Within HSE06 on r2SCAN+rVV10 geometries, Be/Ge co-doped zinc-blende GaN (12.5% Be and 12.5% Ge, as fractions of cation sites) (zero pressure, one Ga36Be6Ge6N48 SQS) (remark: this method missed its lab check) is found to have a theoretical band-gap energy (counting any defect levels) of 3.17 eV.
ZrO2 in space group Pca2₁ (No. 29) ((011)-oriented film, +1% biaxial strain) was studied in HSE06 on r2SCAN+rVV10 geometries (remark: not checked against measurements), where its theoretical band-gap energy equals 5.49 eV.
Within HSE06 on r2SCAN+rVV10 geometries, Sr/Nb co-substituted Pca2₁ HfO2 (Sr on 3.12% of cation sites, Nb on 6.25% of cation sites) (no applied stress, one quasirandom Hf29Nb2SrO64 supercell, single-domain homogeneous reversal, Pbcm-mediated, O crossing from one side of the cation planes to the other) is found to have a theoretical band-gap energy (at the transition state) of 4.72 eV.
Within rev-vdW-DF2 with spin-orbit coupling, a bilayer of ZrSSe (Se-Zr-S from the bottom) on HfSe2 in AbC AcB stacking (sites lettered from the bottom, anions in capitals, strained to a common lattice) (remark: not checked against measurements; rough, as the gap is nearly or fully closed) is found to have a theoretical band-gap energy of 0.06 eV.
zinc blende BeO with Zn on 25% of the cation sites (stress-free, one quasi-random Be36Zn12O48 cell) was studied in HSE06 on r2SCAN+rVV10 geometries (remark: this method missed its lab check), where its theoretical band-gap energy (counting any defect levels) equals 5.74 eV.
wurtzite AlN co-doped with In (16.7% of cation sites) and La (16.7% of cation sites) (zero pressure, one Al32In8La8N48 SQS) was studied in LDA (remark: the same calculation in HSE06 missed its lab check), where its theoretical band-gap energy (counting any defect levels) equals 1.70 eV.
Mg/Mo co-substituted Pca2₁ ZrO2 (Mg on 6.25% of cation sites, Mo on 6.25% of cation sites) (stress-free, one SQS (Zr28Mg2Mo2O64), homogeneous switching, polar layers become spacers and spacers become polar) was studied in HSE06 on r2SCAN+rVV10 geometries (remark: the band's highest image may be no saddle; another path to the same state is lower), where its theoretical band-gap energy (at the transition state) equals 3.64 eV.
Within HSE06 on r2SCAN+rVV10 geometries, Pca2₁ Hf0.5Zr0.5O2 with 3.12% Sc on cation sites and 1.56% F on anion sites (stress-free, one SQS (Zr16Hf15ScO63F), homogeneous switching, polar layers become spacers and spacers become polar) (remark: another path to the same state is lower) is found to have a theoretical band-gap energy (at the transition state) of 6.29 eV.
Within HSE06 on r2SCAN+rVV10 geometries, wurtzite-type BeO with magnesium substituted on 25% of the cation sites (zero external stress, single Be36Mg12O48 SQS cell, concerted ferroelectric switching via layered hexagonal geometry) is found to have a theoretical band-gap energy (at the transition state) of 6.53 eV.
Within rev-vdW-DF2 with spin-orbit coupling, a bilayer of WSiGeN4 (N-Ge-N-W-N-Si-N from the bottom) on WSi2N4 in AbBcBbA CaAbAaC stacking (stacking notation starts at the bottom, capitals mark anions, common in-plane lattice imposed on the layers) (remark: not checked against measurements) is found to have a theoretical band-gap energy of 1.37 eV.
Within HSE06 on r2SCAN+rVV10 geometries, polar orthorhombic (Pca21) ZrO2 with Sn on 6.25% of the cation sites ((001) film at -2% biaxial strain, one quasi-random Zr30Sn2O64 cell, uniform polarization reversal through the tetragonal structure) is found to have a theoretical band-gap energy (at the transition state) of 5.53 eV.
a bilayer of H-WSTe (S-W-Te from the bottom) in AbA BcB stacking (sites lettered from the bottom, anions in capitals) was studied in r2SCAN+rVV10 (remark: not checked against measurements; rough, as the gap is nearly or fully closed), where its theoretical band-gap energy equals 0.08 eV.
Within HSE06, t-phase HfO2 (space group P42/nmc) with 3.12 cation% Al and 3.12 cation% P (zero pressure, one Hf30AlPO64 SQS) (remark: not checked against measurements; the tetragonal cell is distorted, and is tetragonal only on average) is found to have a theoretical band-gap energy (counting any defect levels) of 6.12 eV.
layered hexagonal (held flat) ZnO with Li on 8.33% of the cation sites and Sc on 8.33% of the cation sites (stress-free, one quasi-random Zn40Li4Sc4O48 cell) was studied in r2SCAN+rVV10 (remark: the same calculation in HSE06 missed its lab check), where its theoretical band-gap energy (counting any defect levels) equals 1.50 eV.
Al:Hf0.25Zr0.75O2 in the antipolar Pbca phase, 6.25 cation% Al, with compensating V_O on 1.56% of O sites (zero pressure, one Zr23Hf7Al2O63 SQS) was studied in r2SCAN+rVV10 (remark: not checked against measurements), where its theoretical band-gap energy (counting any defect levels) equals 4.18 eV.
Within HSE06 on r2SCAN+rVV10 geometries, Mg/W co-substituted Pca2₁ HfO2 (Mg on 6.25% of cation sites, W on 6.25% of cation sites) (zero pressure, single Hf28Mg2W2O64 SQS realization, uniform (no nucleation or domain walls) switching through the tetragonal phase) (remark: the tetragonal structure is distorted) is found to have a theoretical band-gap energy (at the transition state) of 4.12 eV.
wurtzite AlN with Zn on 8.33% of the cation sites and Zr on 8.33% of the cation sites ((0001) film at +3% biaxial strain, one quasi-random Al40Zn4Zr4N48 cell, uniform polarization reversal through the layered hexagonal structure) was studied in HSE06 on r2SCAN+rVV10 geometries, where its theoretical band-gap energy (at the transition state) equals 3.00 eV.
Within HSE06 on r2SCAN+rVV10 geometries, Pca2₁ Hf0.5Zr0.5O2 with 3.12% Sr on cation sites, compensated by vacancies on 1.56% of O sites ((001) film with εxx = εyy = -1% in the film plane, one Zr16Hf15SrO63 SQS supercell, all polar units switched together via the tetragonal phase) is found to have a theoretical band-gap energy (at the transition state) of 5.45 eV.
Hf0.5Zr0.5O2 in the polar orthorhombic phase (space group Pca2_1, No. 29) with uncompensated V_O on 3.12% of O sites ((111) film with εxx = εyy = 0% in the film plane, one Hf16Zr16O62 SQS supercell, all polar units switched together via the tetragonal phase) was studied in HSE06 on r2SCAN+rVV10 geometries, where its theoretical band-gap energy (at the transition state) equals 1.99 eV.
Within DD-PBE0 on r2SCAN+rVV10 geometries, rutile TiO2 with 2 Ti replaced by In and 1 by W in a supercell of 16 formula units (lowest-energy config. found, stress σ = 0, s.g. P1) (remark: not checked against measurements; the rutile cell can't hold a distortion that may lower it) is found to have a theoretical band-gap energy of 3.15 eV.
Within HSE06 on r2SCAN+rVV10 geometries, antipolar orthorhombic (Pbca) Hf0.5Zr0.5O2 with Sc on 9.38% of the cation sites and V on 9.38% of the cation sites (stress-free, one quasi-random Hf13Zr13Sc3V3O64 cell) (remark: not checked against measurements) is found to have a theoretical band-gap energy (counting any defect levels) of 3.15 eV.
SnSSe (S-Sn-Se from the top) on ZrSe2 in the AbC BcA stacking (stacking notation starts at the bottom, capitals mark anions, common in-plane lattice imposed on the layers) was studied in rev-vdW-DF2 (remark: not checked against measurements), where its theoretical band-gap energy equals 0.28 eV.
wurtzite AlN co-doped with Li (8.33% of cation sites) and V (8.33% of cation sites) (σ = 0, Al40Li4V4N48 SQS (one configuration), lowest path found for P reversal of 48 f.u., no constraint on the path) was studied in r2SCAN+rVV10 (remark: a structure has almost no gap, so the k-mesh may be too coarse; a structure wasn't relaxed in its final electronic state; an electronic state is unsure), where its theoretical band-gap energy (at the transition state) equals 0.04 eV.
Within PBEsol, Hf0.5Zr0.5O2 in the tetragonal P42/nmc structure with S substituted on 6.25% of the anion sites (zero pressure, one Hf16Zr16O60S4 SQS) (remark: not checked against measurements; the tetragonal cell is distorted, and is tetragonal only on average) is found to have a theoretical band-gap energy (counting any defect levels) of 2.29 eV.
Within PBEsol, t-phase Hf0.5Zr0.5O2 (space group P42/nmc) with 6.25 cation% Mg and 6.25 cation% W (zero pressure, one Hf14Zr14Mg2W2O64 SQS) (remark: not checked against measurements; the tetragonal cell is distorted, and is tetragonal only on average) is found to have a theoretical band-gap energy (counting any defect levels) of 2.94 eV.
Within DD-PBE0 on r2SCAN+rVV10 geometries, RP Ba4Ti3O10 (biaxially strained (001) film (0%), Fmm2 phase) (remark: not checked against measurements) is found to have a theoretical band-gap energy of 3.83 eV.
16-formula-unit rock-salt MgO supercell with 1 B_Mg and 1 N_O (lowest in energy of the arrangements tried, relaxed to σij = 0, Cm space group) was studied in HSE06 on r2SCAN+rVV10 geometries (remark: not checked against measurements), where its theoretical band-gap energy equals 5.78 eV.
BeO in the flat-layer P6_3/mmc-type hexagonal structure (planarity imposed), 33.3% of cation sites occupied by Zn (zero pressure, one Be32Zn16O48 SQS) was studied in HSE06 on r2SCAN+rVV10 geometries (remark: this method missed its lab check), where its theoretical band-gap energy (counting any defect levels) equals 4.75 eV.
Within HSE06 on r2SCAN+rVV10 geometries, a bilayer of HfSSe (S-Hf-Se from the bottom) in AbC BcA stacking (sites lettered from the bottom, anions in capitals) (remark: not checked against measurements) is found to have a theoretical band-gap energy of 1.39 eV.
non-ferroelectric orthorhombic Hf0.5Zr0.5O2 with Pbcn symmetry (Hf16Zr16O64 SQS supercell, one configuration, matched to the polar phase's (101) plane at +3% biaxial strain, own lowest-energy orientation) was studied in r2SCAN+rVV10 (remark: not checked against measurements), where its theoretical band-gap energy equals 5.18 eV.
Within HSE06 on r2SCAN+rVV10 geometries, a bilayer of GaSe-type GaInS2 (S-Ga-In-S from the bottom) on GaSe in AbbA BaaB stacking (stacking notation starts at the bottom, capitals mark anions, common in-plane lattice imposed on the layers) (remark: not checked against measurements) is found to have a theoretical band-gap energy of 2.28 eV.
Within HSE06 on r2SCAN+rVV10 geometries, perovskite-type SrZrO3 co-doped on the Zr sublattice with 1 Mg and 2 Ta per 8 formula units (most stable ordering identified (P-1), optimized at zero stress) (remark: not checked against measurements) is found to have a theoretical band-gap energy of 4.86 eV.